Simulation summary

silicon (100) surface (2×1) whose dimers each carry one hydrogen atom and one OH group, with all the groups on the same side of the row, O atom (bonded to Mo; one of 2 alike) of intact adsorbed MoO2Cl2, adsorption density 0.85 nm⁻²; r2SCAN+rVV10 (remark: at best metastable, as a reacted form is lower); interatomic distance between bonded O and Mo atoms: 1.69 Å; perpendicular height above the outermost heavy atom of the adsorbate-free substrate: -0.5 Å